Calculated properties

* gas-phase ion-pair formation e⁻ + Ge(NMe2)4 → Ge(NMe2)3⁺ + NMe2⁻ + e⁻: B2GP-PLYP-D3(BJ)//ωB97X-D3(BJ) (remark: not checked against measurements) Eth (thermochemical, 0 K) 8.21 eV
* wurtzite AlN in P63mc, C on N's site next to a vacancy of Al, charge -2: r2SCAN (remark: such values missed their lab check, which had only other elements) initial-state Al 2p BE shift vs. the perfect crystal (avg. of 3 atoms, 2.3 Å from defect center) -1.13 eV, initial-state Al 2p BE shift vs. the perfect crystal (avg. of 5 atoms, 3.3 Å from defect center) -1.32 eV, initial-state Al 2p BE shift vs. the perfect crystal (avg. of 2 atoms, 3.8 Å from defect center) -1.17 eV, initial-state Al 2p core-level binding-energy shift relative to the perfect crystal (single atom 3.9 Å from the defect center, lower value of the 2 inequivalent sites at that distance) -1.18 eV, initial-state Al 2p core-level binding energy shift relative to the pristine crystal for an atom 3.9 Å from the defect center (higher value of 2 inequivalent site types at that distance) -0.52 eV
* tantalum and nitrogen co-doped monoclinic HfO2 (P21/c) with cation-site and anion-site dopant fractions of 6.25% and 3.12% respectively, σ = 0, single SQS configuration, Hf30Ta2O62N2: HSE06 (remark: not checked against measurements) mean high-frequency relative permittivity 4.41
* the reaction SiH2F2* → SiH2F* + F* on Ir(211): RPBE//rev-vdW-DF2 (remark: it probably has a faster way to split) transition-state energy referenced to the vapor-phase reactant 0.95 eV
* polar orthorhombic (Pca21) HfO2, stress-free, uniform polarization reversal with oxygen crossing the cation planes, through Pbcm: LDA (remark: not checked against measurements) polarisation switching barrier 166.2 meV per formula unit, spontaneous polarisation along c, taken as half the switched charge 67.4 μC cm⁻²
* the gas-phase reaction Ti(NMe2)4(C2H4) → Ti(NMe2)4 + C2H4: CCSD(T)//PBE0-D3(BJ) (remark: not checked against measurements; a ligand is only loosely held) bond strength as the dissociation enthalpy at T = 298 K 12.4 kJ mol⁻¹
* Ru(0001) with 1 ML of H in fcc sites, C atom (in C2H2F3O2; bonded to 3 F and C) of reacted CF3COOH (turned into C2H2F3O2 (with H from the slab, on Ru)), areal coverage of 0.99 per square nanometer: r2SCAN ΔSCF on r2SCAN+rVV10 geometries (remark: its lab check passed, but had no case like this; other products may be lower) C 1s core-electron binding energy (CEBE) from EF on a scale anchored to one measured line 291.97 eV
* thermal ALD of MoSi2 on the Si-terminated (112) face of MoSi2 in its tetragonal structure (Mo(C6H6)2 pulse then Si3H8 pulse), doses: 10 Pa for 2 s then 100 Pa for 10 s, with 5 s purges: a mean-field microkinetic model on optB88-vdW//rev-vdW-DF2 (worse than guessing on published processes) (remark: this model missed its lab check; the model has no sink for the precursor's carbon, so any that stays limits growth; saturation is unsure, as dense layers rebuild the surface; self-limited growth) net GPC (Mo, 400 °C) 2.6 atoms/nm², net GPC (Si, 400 °C) 5.1 atoms/nm²
* AlClF2 adsorbed on NiAl(110) exposing both Al and Ni atoms: detailed balance with unit sticking on optB88-vdW//rev-vdW-DF2 (remark: the same calculation in rev-vdW-DF2 missed its lab check on binding energies) log10(kd/s⁻¹) for desorption at 200 °C -3.0, log10(kd/s⁻¹) for desorption at 300 °C 0.5, log10(kd/s⁻¹) for desorption at 400 °C 2.9
* hexagonal TaN in P-6m2, random distribution of O on the N sublattice, N-site fraction 24%, overall site fraction 11.8/100: PBEsol DOS at EF 0.36 states/(eV atom)
* bare amorphous Al2O3 substrate, Cl atom (bonded to Al, and to Al of the surface) of intact adsorbed AlMe2Cl, areal coverage of 0.90 per square nanometer: r2SCAN on r2SCAN+rVV10 geometries (remark: one small patch, and a learned potential made the glass; at best metastable, as a reacted form is lower) ground-state partial charge on Cl from Bader analysis -0.84 e, Bader charge on Cl in the core-hole state, including the charge of the hole -0.02 e, Bader electron gain ΔN of the adsorbate in response to core ionization (overestimates the transferred charge) 0.12
* bare Cu(111), surface Cu atom (bonded to 9 Cu, and to Al of the adsorbate; 0.1 Å above the adsorbate-free surface's top heavy atom; one of 2 alike) beside intact adsorbed AlBr3, coverage 1.14 per nm²: r2SCAN ΔSCF on r2SCAN+rVV10 geometries (remark: its lab check passed, but had no case like this) Cu 2p3/2 core-electron binding energy (CEBE) from EF on a scale anchored to one measured line 932.76 eV, Cu 2p3/2 binding energy shift relative to the substrate peak -0.04 eV, initial-state contribution to the Cu 2p3/2 core-level shift relative to the substrate peak -0.04 eV, final-state relaxation term in BE(Cu 2p3/2) − BE(substrate Cu 2p3/2) 0.00 eV
* single-atom vacancy on body-centred cubic Mo(110), unreconstructed surface, larger 126-site supercell: RPBE (remark: not checked against measurements) formation energy, with the bulk as the reference state 1.38 eV
* reaction Co(tmeda)Cl* + AlH(CH3)2Cl* → Co(tmeda)(CH3)Cl* + AlH(CH3)Cl* on Al/Co-terminated CoAl(110), tmeda: tetramethylethylenediamine: optB88-vdW//rev-vdW-DF2 (remark: the same calculation in rev-vdW-DF2 missed its lab check; only an estimate, as no saddle converged) energy barrier measured from the isolated adsorbed reactants 1.35 eV
* In-Ga-Zn oxide (amorphous, 4:2:3 metal atomic ratio), O atom (bonded to 3 In and 1 Zn; 3.50 Å from the defect) at interstitial H (charge -1; as H on metal; nearest metals In at 1.8 Å, Zn at 2.3 Å, In at 2.8 Å, Zn at 3.0 Å and Zn at 3.1 Å): LAK on r2SCAN geometries (remark: such values missed their lab check; a learned potential made the glass; usually not the lowest form at this charge; the sign means little, as η is near 1) nuclear quadrupole coupling constant C_Q of ¹⁷O -2.74 MHz
* isolated Ne⁰–Ti⁰ atom pair, lowest-energy spin-unrestricted solution found: scalar-relativistic r2SCAN number of excess majority-spin electrons at a distance of 1.1 Å 2, number of excess majority-spin electrons at a distance of 1.2 Å 2, number of excess majority-spin electrons at a distance of 1.3 Å 2, number of excess majority-spin electrons at a distance of 1.4 Å 2, number of excess majority-spin electrons at a distance of 1.5 Å 2, number of excess majority-spin electrons at a distance of 1.8 Å 4